Simulation summary

NH4Te2 (space group I-42m, #121)
functional: r2SCAN+rVV10
real part of the relative permittivity at 633 nm: -9.1
imaginary relative permittivity (2nk) at 633 nm: 0.87

Y3RuRh2 (space group Cmmm, #65)
functional: r²SCAN
average Bader volume of Y: 14.4 Å³
average Bader volume of Ru: 25.2 Å³
average Bader volume of Rh: 25.1 Å³